Calculated properties

compound & symmetry & system & functional & result \\
\hline
LiMnO2 & Fddd & neutral Li-on-Mn antisite, 32-atom cell & DFT-HSE06 & theoretical largest E_g near the Fermi energy 0.917 eV; theoretical gap between the highest occupied and lowest unoccupied levels 0.000 eV; net magnetic moment of the simulation cell (spin only) 4 μ_B; largest single-site spin moment (m_max) 3.721 μ_B \\
thortveitite (Sc2Si2O7) & C2/m & Li substituting for Si, 1 in 6 & GW (G0W0 from r²SCAN) & theoretical largest E_g near the Fermi energy 4.022 eV; theoretical gap between the highest occupied and lowest unoccupied levels 1.951 eV \\
WCl3Br & C2/m & point defect I(Cl) (2-fold site), 16.7% I substitution & GW (G0W0 from r²SCAN) & theoretical largest E_g near the Fermi energy 1.154 eV; theoretical gap between the highest occupied and lowest unoccupied levels 1.140 eV \\
Ag3P11 & Cm & Sn substituting for P (site 5 of 7), 1 in 22 & DFT-r2SCAN & theoretical largest E_g near the Fermi energy 0.616 eV; theoretical gap between the highest occupied and lowest unoccupied levels 0.000 eV \\